| Compound | Symmetry | Functional | Result |
|---|---|---|---|
| Sr2TeO5 | Cmcm | r2SCAN + spin-orbit coupling | valence spin splitting 0.00 meV; valence spin splitting coefficient α 0.00 eV Å; conduction spin splitting 0.00 meV; conduction spin splitting coefficient α 0.00 eV Å |
| gamma-Li3PS4 | - | r2SCAN + spin-orbit coupling | valence spin splitting 0.00 meV; conduction spin splitting 0.00 meV |
| Ca2PtO4 | #61 | r2SCAN + spin-orbit coupling | valence spin splitting 0.00 meV; valence spin splitting coefficient α 0.00 eV Å; conduction spin splitting 0.00 meV; conduction spin splitting coefficient α 0.00 eV Å |
| Zn2P2S7 | #5 | r2SCAN + spin-orbit coupling | valence spin splitting 1 meV; conduction spin splitting 0.00 meV |
| K2TlAsBr6 | R3 | r2SCAN + spin-orbit coupling | valence spin splitting 0.00 meV; valence spin splitting coefficient α 0.13 eV Å; conduction split off energy 0.49 eV; conduction spin splitting 30 meV; conduction spin splitting coefficient α 0.53 eV Å |
| Tl2BrF3 | #12 | r2SCAN + spin-orbit coupling | valence spin splitting 0.00 meV; valence spin splitting coefficient α 0.00 eV Å; conduction spin splitting 0.00 meV; conduction spin splitting coefficient α 0.00 eV Å |
| Bi3In5O12 | #230 | r2SCAN + spin-orbit coupling | valence spin splitting 0.00 meV; valence spin splitting coefficient α 0.00 eV Å; conduction spin splitting 0.00 meV; conduction spin splitting coefficient α 0.00 eV Å |
| NaMgPO4 | Pnma | r2SCAN + spin-orbit coupling | valence spin splitting 0.00 meV; valence spin splitting coefficient α 0.00 eV Å; conduction spin splitting 0.00 meV; conduction spin splitting coefficient α 0.00 eV Å |
| LiCl2 | P-1 | r2SCAN + spin-orbit coupling | valence spin splitting 0.00 meV; valence spin splitting coefficient α 0.00 eV Å; conduction spin splitting 0.00 meV; conduction spin splitting coefficient α 0.00 eV Å |
| CsBiGeO4 | P21/m | r2SCAN + spin-orbit coupling | valence spin splitting 0.00 meV; valence spin splitting coefficient α 0.00 eV Å; conduction spin splitting 0.00 meV; conduction spin splitting coefficient α 0.00 eV Å |
| Rb3AcNb2O8 | #164 | r2SCAN + spin-orbit coupling | valence spin splitting 0.00 meV; valence spin splitting coefficient α 0.00 eV Å; conduction spin splitting 0.00 meV; conduction spin splitting coefficient α 0.00 eV Å |
| Ag2Al2GeS6 | #12 | r2SCAN + spin-orbit coupling | valence spin splitting 0.00 meV; valence spin splitting coefficient α 0.00 eV Å; conduction spin splitting 0.00 meV; conduction spin splitting coefficient α 0.00 eV Å |
| Mg2HgF6 | #162 | r2SCAN + spin-orbit coupling | valence spin splitting 0.00 meV; valence spin splitting coefficient α 0.00 eV Å; conduction spin splitting 0.00 meV; conduction spin splitting coefficient α 0.00 eV Å |
| LaI2F | #194 | r2SCAN + spin-orbit coupling | valence spin splitting 0.00 meV; valence spin splitting coefficient α 0.00 eV Å; conduction spin splitting 0.00 meV; conduction spin splitting coefficient α 0.00 eV Å |
| Tutton salt Cs2Zn(SO4)2·6H2O | - | r2SCAN + spin-orbit coupling | valence spin splitting 0.00 meV; valence spin splitting coefficient α 0.00 eV Å; conduction spin splitting 0.00 meV; conduction spin splitting coefficient α 0.00 eV Å |
| YBi15Ti12O48 | #1 | r2SCAN + spin-orbit coupling | valence spin splitting 0.00 meV; conduction spin splitting 62 meV; conduction spin splitting coefficient α 0.59 eV Å |